Simulation summary

Sr₅Cu₂O₈ [I4/mmm], Pb on the Sr site (site 2 of 2), 1-in-15 replacement
functional: HSE06
ΔE_sub: 4.24 eV

BiSeO3Cl [P212121], Te substituting for Se, 1 in 4
functional: r²SCAN
remark: doubtful: two programs disagree under PBEsol
ΔE_sub: -0.70 eV

Sr₃In₁₁ [C2/m], Ge on the In site (10-fold site), 1-in-22 replacement
functional: PBEsol
ΔE_sub: 0.26 eV

Ta₂Co [I4/mcm], Au on the Co site, 1-in-8 replacement
functional: r²SCAN
ΔE_sub: 0.77 eV

NbAs₂ [C2/m], Li on the As site (8-fold site), 1-in-24 replacement
functional: PBEsol
ΔE_sub: 2.24 eV

TaMoN [P4/nmm], Hf substituting for Mo, 1 in 8
functional: HSE06
ΔE_sub: 0.72 eV

Ga₅AlN₅As [P3m1], Cd on the Ga site (site 1 of 5), 1-in-20 replacement
functional: MACE-MPA-0+D3(BJ) (machine-learned potential)
ΔE_sub: 2.27 eV

Ag₂HgGeTe₄ [I-4], Cd on the Ag site (site 1 of 2), 1-in-8 replacement
functional: PBEsol
ΔE_sub: -0.30 eV

IrCo₆Ni₅ [Cmmm], Ru on the Co site (next to 4 Co, 2 Ir and 6 Ni), 1-in-18 replacement
functional: PET-OMat-S (machine-learned potential)
ΔE_sub: 0.47 eV

Ta3B2 [P4/mbm], Ca substituting for Ta (12-fold site), 1 in 18
functional: HSE06
ΔE_sub: 5.08 eV

RbH3O2 [Cmc21], Na substituting for Rb, 1 in 6
functional: PET-MAD-S 1.6 (machine-learned potential)
remark: doubtful: it relaxed to a cell whose proportions differ from the given one's by over 8%
ΔE_sub: 0.39 eV

hcp Ru [P6₃/mmc], substitutional Fe, 1-in-36 replacement
functional: BLYP
remark: doubtful: it includes the strain energy of another functional's geometry
ΔE_sub: 0.17 eV

Ba₄Ru₃O₁₀ [Cmce], P on the O site (site 1 of 4), 1-in-20 replacement
functional: PBEsol
remark: doubtful
ΔE_sub: 3.91 eV

W₂MoTe₆ [P-6m2], Nb on the Mo site, 1-in-4 replacement
functional: vdW-DF-cx
remark: doubtful: it includes the strain energy of another functional's geometry
ΔE_sub: -0.59 eV

BaCa2Mg [C2/m], Y substituting for Ba, 1 in 8
functional: HSE06
ΔE_sub: 0.23 eV

InGa₂Al₂Sb₅ [Cm], Si on the Ga site (site 1 of 2), 1-in-6 replacement
functional: HSE06
remark: doubtful: it includes the strain energy of another functional's geometry
ΔE_sub: 1.83 eV